r²SCAN run on hexagonal CaPd6Si4 in P-6m2 (remark: metallic, and in good metals electrons carry most of the heat) finished: K/G = 3.04, longitudinal wave velocity = 5.46 km/s, transverse sound velocity = 2.61 km/s, average sound speed v_avg = 2.94 km/s, Debye temperature (ΘD) = 352 K, glass limit of κ_lat = 0.96 W/m·K
r²SCAN run on YRh2Al10 in Cmcm (remark: metallic, and in good metals electrons carry most of the heat) finished: K/G = 1.60, longitudinal wave velocity = 7.03 km/s, transverse sound velocity = 4.10 km/s, average sound speed v_avg = 4.55 km/s, Debye temperature (ΘD) = 537 K, glass limit of κ_lat = 1.3 W/m·K
r²SCAN run on tetragonal WPd5Au4 in P4/mmm (remark: metallic, and in good metals electrons carry most of the heat) finished: K/G = 3.39, longitudinal wave velocity = 4.05 km/s, transverse sound velocity = 1.86 km/s, average sound speed v_avg = 2.10 km/s, Debye temperature (ΘD) = 248 K, glass limit of κ_lat = 0.68 W/m·K
r²SCAN run on tetragonal BaCoIrP2 in I-4m2 (remark: metallic, and in good metals electrons carry most of the heat) finished: K/G = 1.71, longitudinal wave velocity = 4.80 km/s, transverse sound velocity = 2.75 km/s, average sound speed v_avg = 3.05 km/s, Debye temperature (ΘD) = 342 K, glass limit of κ_lat = 0.81 W/m·K
r2SCAN+U run on Y2Mo2O7 in I41/a finished: K/G = 2.11, longitudinal wave velocity = 7.37 km/s, transverse sound velocity = 3.97 km/s, average sound speed v_avg = 4.43 km/s, Debye temperature (ΘD) = 570 K, glass limit of κ_lat = 1.6 W/m·K
r²SCAN run on orthorhombic EuB5O7F3 in Cmc21 finished: K/G = 1.11, longitudinal wave velocity = 4.86 km/s, transverse sound velocity = 3.11 km/s, average sound speed v_avg = 3.42 km/s, Debye temperature (ΘD) = 458 K, glass limit of κ_lat = 1.2 W/m·K
r²SCAN run on inverse Heusler Fe2RuSi (remark: metallic, and in good metals electrons carry most of the heat) finished: K/G = 2.42, longitudinal wave velocity = 6.54 km/s, transverse sound velocity = 3.38 km/s, average sound speed v_avg = 3.78 km/s, Debye temperature (ΘD) = 492 K, glass limit of κ_lat = 1.4 W/m·K
r²SCAN run on orthorhombic Sc2MgIr3 in Cmmm (remark: metallic, and in good metals electrons carry most of the heat) finished: K/G = 2.06, longitudinal wave velocity = 4.85 km/s, transverse sound velocity = 2.63 km/s, average sound speed v_avg = 2.94 km/s, Debye temperature (ΘD) = 348 K, glass limit of κ_lat = 0.89 W/m·K